optB88-vdW//rev-vdW-DF2 predicts that the reaction Ir(EtCp)(chd)* → Ir(cyclo[CH2CHCHCHCHCH])(EtCp)* + H* on Ir(111) precovered with 1.2 (EtCp) per nm² (1.61 nm² cell, chd: 1,3-cyclohexadiene) (remark: the same calculation in rev-vdW-DF2 missed its lab check on clean surfaces' barriers) has an activation energy from the adsorbed reactant of 0.68 eV and an E$_{TS}$(covered) − E$_{TS}$(clean), both relative to the gas phase of 0.36 eV. rev-vdW-DF2 gives the reaction SiHCl3* → SiCl3* + H* on Si-terminated MnP-type RhSi(011) (axes b < a < c) precovered with 3.8 PF3 per nm² (lateral cell area: 1.58 nm²) a Si-H bond length in the transition state (breaking bond) of 1.61 Å, a ν‡ (magnitude of the imaginary frequency, fixed slab) of 76 cm-1, a net QTAIM charge on the adsorbate in the transition state of 0.00 e and a ΔE$_{ZPE}$‡ for the forward reaction of -0.04 eV.